crystal  symmetry  system  theory  remark  result
w-GaN:Sc with Sc at 8.33% of cation sites  -  (0001)-oriented film at -2% epitaxial strain, biaxial, one Ga44Sc4N48 special quasirandom structure, uniform switching through the hexagonal layered (h-BN-type) phase  HSE06 on r²SCAN+rVV10 geometries  not checked against measurements  ferroelectric switching barrier 613.3 meV per formula unit
hydroxylated α-Al2O3(0001) surface with 15.3 bridging OH groups per nm²  -  surface Al atom (bonded to 5 O, and to F of the adsorbate; 1.3 Å below the adsorbate-free surface's top heavy atom) beside reacted PF5 (split into F4HOP (with OH from the slab, with no bond to the surface) and F (on Al)), adsorption density 0.73 nm⁻²  PBEsol ΔSCF on r²SCAN+rVV10 geometries  its lab check passed, but had no case like this; its calibration, in a metal, may not carry over; other products may be lower  Al 2p3/2 binding energy (referenced to the vacuum level of the adsorbate-free surface, calibrated to one measured line) 77.79 eV
reaction AlH3(N(CH3)3)* → AlH3* + N(CH3)3* on Al-terminated θ-CuAl2(001) precovered with 21.9 Cu per nm²  -  slab area 1.46 × 10⁻¹⁴ cm² per cell  r²SCAN+rVV10//rev-vdW-DF2  the same calculation in rev-vdW-DF2 missed its lab check on clean surfaces' barriers; the surface itself rearranges; the layer rearranges into a lower form than its reference; an adsorbed state may be short-lived; it may split as it lands; the layer has a lower arrangement that the search missed; the barrier may be far too high, as the path may not begin at the reactant's lowest pose; counts from the reactant's rearranged layer; the top may be too high, as its layer is in a higher form than the reactant's; the layer is metastable  activation energy from the adsorbed reactant 0.80 eV
La-substituted m-phase HfO2 (P21/c) with a La cation fraction of 12.5% and a compensating O-vacancy fraction of 3.12%  -  epitaxial constraint: polar phase (001), biaxial strain -2%, orientation of lowest energy for this phase, 1 SQS, Hf28La4O62  PBEsol  not checked against measurements  mean static dielectric constant at fixed strain 19.2; static permittivity normal to the film at fixed strain, with its long axis along the film's normal and its twofold axis in the film's plane 17.1; average high-frequency dielectric constant ε_∞ 4.93; lowest principal clamped static permittivity ε^S 16.9; intermediate principal clamped static permittivity ε^S 19.2; ε_max^S (static, largest principal value) 21.3
ZnSe  F-43m  inclusion of four hexagonally stacked layers on (111), both faces together  HSE06 on r²SCAN geometries  -  potential energy offset for electrons across the fault, cation-face side minus anion-face side 0.034 eV
wurtzite gallium nitride  P6_3mc, No. 186  Ag on the Ga site (Ag_Ga), lowest-energy configuration for each charge state  r²SCAN  not checked against measurements  minimum principal component of the elastic dipole tensor for q = 0 (positive = expansive) 6.4 eV; P_2 (q = 0), elastic dipole tensor eigenvalue with P_1 ≤ P_2 ≤ P_3 (positive for expansion) 6.9 eV; elastic dipole tensor, max. principal value (q = 0, > 0 for expansion) 13.2 eV
amorphous Si3N4 with 4.3 F and 4.3 NH per nm²  -  reaction aniline → NHPh* + H* (by N-H scission, opening one of the surface's Si-N bonds), 1.16 nm² cell, gas at 10 Pa  transition-state theory on r²SCAN+rVV10  this method missed its lab check on sticking probabilities; its edge-sharing tetrahedra may be unusually reactive; one patch of a glass that a learned potential made; the slab has a lower form  Arrhenius activation energy for reaction from the adsorbed state (250 °C) 1.11 eV; log10 of the forward prefactor in s⁻¹ at 250 °C, with the adsorbed state as the initial state 12.8; base-10 logarithm of the unimolecular rate constant from the adsorbed state in s⁻¹ at 250 °C 2.2; log10(k_−1/s⁻¹) for the reverse step at 250 °C -1.6; log10 of the site-normalized forward reaction rate in s⁻¹ at 250 °C, treating the reaction as irreversible -4.3
unsupported (011) nanosheet comprising 12 cationic layers of orthorhombic Pca21-Hf0.5Zr0.5O2  -  polar along c, Hf and Zr ordered in alternate layers, positive face with 3 adsorbed H2O minus 1 H⁺, negative face with 3 adsorbed H2O plus 1 H⁺, all per 37 Å²  one-shot HSE06 on r²SCAN+rVV10 orbitals and geometries  not checked against measurements; some molecules are loosely bound and turn easily; sensitive to the arrangement of H; the k-mesh can miss a band edge  electron affinity of the P+ face measured from the bulk E_C 1.54 eV; bulk-referenced electron affinity (negative polarization face) 1.51 eV
the aqueous conversion of C6H9NO6 (singlet, protonated at amine N and carboxyl O ×2) to C6H9NO6 (singlet, closed by a hydrogen bond from an acidic OH to another of its oxygens, protonated at carboxyl O ×3)  -  ligand, in any protonation state: nitrilotriacetate  ωB97M-V/SMD//B3LYP-D4 with no outer waters  not checked against measurements  standard-state Gibbs free energy change (25 °C) -0.8 kJ mol⁻¹
solid Al(py)Cl3  -  molecular solid in P21/c, primitive cell of 4 formula units, assumed to pack like the corresponding gallium compound  rev-vdW-DF2  this method missed its lab check on differences between like compounds; this functional's sublimation energies depend on the pseudopotentials  static sublimation energy without vibrational contributions 115.5 kJ mol⁻¹; enthalpy of sublimation at 298 K, estimated as the static sublimation energy minus 2RT 110.6 kJ mol⁻¹; crystal dissociation energy into unrelaxed monomers 123.4 kJ mol⁻¹; negative of the intramolecular strain energy in the crystal -7.9 kJ mol⁻¹
an extra Mo atom in organosilicate glass (SiCOH) with one methyl group to three Si  -  Fermi level at mid-gap  PBEsol on r²SCAN geometries  not checked against measurements; the glass is a bond-switching model; a higher charge may be more stable  equilibrium charge state 1 e
hydrogen-terminated Si(111) surface  -  reaction GaCl3(g) + H* → GaCl2* + HCl(g) (exchange with a surface group; the two bonds swap partners) at a surface Si atom, slab model with a 1.15 nm² lateral cell  transition-state theory on HSE06-D3(BJ)//r²SCAN+rVV10  not checked against measurements  log10 of the reaction rate per free site in s⁻¹ from the gas at 1 Torr and 400 °C -2.5; log10 of the reaction rate per free site in s⁻¹ from the gas at 1 Torr and 600 °C -1.3; log10 of the reaction rate per free site in s⁻¹ from the gas at 1 Torr and 800 °C -0.5; log10 of the reaction rate per free site in s⁻¹ from the gas at 1 Torr and 1000 °C 0.0; base-10 logarithm of the rate constant (s⁻¹) at 400 °C, with the adsorbed state as the initial state 3.3; base-10 logarithm of the rate constant (s⁻¹) at 600 °C, with the adsorbed state as the initial state 5.5